We ran PBEsol on niobium nitride (NbN) (P6_3mc) (remark: doubtful: it includes the strain energy of another functional's geometry) and found that its energy relative to the P63/mmc (form 1) phase is 261.6 meV per atom.